DFT results

crystal	space group	functional	Vickers hardness (empirical estimate) [GPa]	longitudinal speed of sound in a polycrystal [km/s]	transverse speed of sound in a polycrystal [km/s]	elastic Debye temperature [K]
ordered Al0.25In0.75N	P-43m, #215	DFT-LDA	10.28	6.226	3.256	451.8